r2SCAN+rVV10 gives Ba2Cd2P3 (C2/m) a volume of 26.6 Å³ per atom.

r²SCAN predicts that InHfCu2 (Fm-3m, cubic) has an elastic constant (C11) of 180 GPa, an elastic constant (C12) of 115 GPa and an elastic constant (C44) of 81.6 GPa.

r²SCAN predicts that GaAu4Ge (P2/m, monoclinic) has a permittivity at 633 nm (ε1) of -16 and a permittivity at 633 nm (ε2) of 21.

r²SCAN predicts that YAgS2O8 (P2_1/m, monoclinic) has an electron mass (along b) of 0.47 m_e, an electron mass (normal to the bc plane) of 0.70 m_e and an electron mass (along c) of 0.85 m_e.

r²SCAN gives NiCuSe2 (P-1, triclinic) a width of hyperbolic range of 0.00 eV and a mean interband ε2 from 800 to 2500 nm of 34.

r²SCAN predicts that Y4PS3 (Cmmm) has a states at the Fermi level of 0.40 per eV per atom.

r²SCAN gives IrFe4Ti5 (P4/mmm, tetragonal) an interband ε2 (0.5 eV) of 60, an interband ε2 (0.75 eV) of 36, an interband ε2 (1 eV) of 29, an interband ε2 (1.25 eV) of 28, an interband ε2 (1.5 eV) of 27 and an interband ε2 (2 eV) of 22.

r²SCAN gives Cu5Mn (Cmmm, orthorhombic) a width of hyperbolic range of 0.00 eV and a mean interband ε2 from 800 to 2500 nm of 17.